orthorhombic molybdenum iridium silicide MoIrSi (#62) by r²SCAN → field gradient Vzz (Mo) -5.62 ×10²¹ V/m², field gradient's asymmetry (Mo) 0.50, quadrupole coupling size (Mo) 2.99 MHz, highest NQR line (Mo) 0.858 MHz, field gradient Vzz (Si) -0.94 ×10²¹ V/m², field gradient's asymmetry (Si) 0.71
trigonal strontium platinum fluoride SrPtF6 (#163) by r²SCAN → field gradient Vzz (Sr) -1.34 ×10²¹ V/m², field gradient's asymmetry (Sr) 0.00, quadrupole coupling size (Sr) 9.92 MHz, highest NQR line (Sr) 1.65 MHz, field gradient Vzz (F) 21.2 ×10²¹ V/m², field gradient's asymmetry (F) 0.06
hexagonal indium tantalum selenide In2Ta3Se6 (#187) by r2SCAN+rVV10 → field gradient Vzz (In) 5.94 ×10²¹ V/m², field gradient's asymmetry (In) 0.00, quadrupole coupling size (In) 111 MHz, highest NQR line (In) 18.5 MHz
ilmenite-type TlSbO3 (#148) by r2SCAN+rVV10 → field gradient Vzz (O) -8.93 ×10²¹ V/m², field gradient's asymmetry (O) 0.77, quadrupole coupling size (O) 5.53 MHz, highest NQR line (O) 1.52 MHz
orthorhombic Ca-Mg-Rh compound CaMg5Rh2 (#71) by r²SCAN → field gradient Vzz (Ca) 3.68 ×10²¹ V/m², field gradient's asymmetry (Ca) 0.06, quadrupole coupling size (Ca) 3.63 MHz, highest NQR line (Ca) 0.777 MHz, field gradient Vzz (Rh) -0.58 ×10²¹ V/m², field gradient's asymmetry (Rh) 0.06
SrCaMn2O6 (Cmmm) by r2SCAN+U → field gradient Vzz (Sr) 5.84 ×10²¹ V/m², field gradient's asymmetry (Sr) 0.41, quadrupole coupling size (Sr) 43.1 MHz, highest NQR line (Sr) 7.08 MHz, field gradient Vzz (Ca) 2.82 ×10²¹ V/m², field gradient's asymmetry (Ca) 0.25
rhombohedral strontium silver antimonide SrAg4Sb2 (#166) by r²SCAN → field gradient Vzz (Sr) -0.86 ×10²¹ V/m², field gradient's asymmetry (Sr) 0.00, quadrupole coupling size (Sr) 6.33 MHz, highest NQR line (Sr) 1.05 MHz, field gradient Vzz (Sb) 1.98 ×10²¹ V/m², field gradient's asymmetry (Sb) 0.00
monoclinic FrHBr2 (#15) by r2SCAN+rVV10 → field gradient Vzz (Br) 30.3 ×10²¹ V/m², field gradient's asymmetry (Br) 0.10, quadrupole coupling size (Br) 226 MHz, highest NQR line (Br) 113 MHz
tetragonal plutonium rhodium silicide PuRh2Si2 (#139) by r²SCAN → field gradient Vzz (Rh) -1.30 ×10²¹ V/m², field gradient's asymmetry (Rh) 0.00, field gradient Vzz (Si) 1.10 ×10²¹ V/m², field gradient's asymmetry (Si) 0.00
monoclinic Sr-Pt-Al compound SrPtAl11 (#12) by r²SCAN → field gradient Vzz (Sr) -1.57 ×10²¹ V/m², field gradient's asymmetry (Sr) 0.71, quadrupole coupling size (Sr) 11.6 MHz, highest NQR line (Sr) 1.84 MHz
monoclinic rubidium calcium thorium oxide Rb2CaThO4 (#10) by r²SCAN → field gradient Vzz (Ca) 3.04 ×10²¹ V/m², field gradient's asymmetry (Ca) 0.08, quadrupole coupling size (Ca) 3.00 MHz, highest NQR line (Ca) 0.642 MHz, field gradient Vzz (Th) 54.3 ×10²¹ V/m², field gradient's asymmetry (Th) 0.15
orthorhombic Ba2SeF2 (#70) by r2SCAN+rVV10 → field gradient Vzz (F) -1.20 ×10²¹ V/m², field gradient's asymmetry (F) 0.97